Calculated properties

Crystal & Symmetry & Functional & Magnetic moment per atom [μB per atom] \\
\hline
tetragonal Co$_{2}$NbTi$_{3}$ & No. 123 & DFT-r2SCAN & 0.29 \\
tetragonal ScLaP & No. 139 & DFT-r2SCAN & 0.00 \\
tetragonal IrTa$_{2}$Ti & No. 131 & DFT-r2SCAN & 0.00 \\
monoclinic NiTl$_{2}$KBr$_{6}$ & No. 14 & r2SCAN+U+rVV10 & 0.00 \\
cubic SnIrFeTi & No. 216 & DFT-r2SCAN & 0.00 \\
orthorhombic PtRhNiHf & No. 47 & DFT-r2SCAN & 0.16 \\
monoclinic AgCu$_{2}$Pd$_{8}$ & No. 12 & DFT-r2SCAN & 0.05 \\
CdTcCl6 & P-31m & r2SCAN+rVV10 & 0.00 \\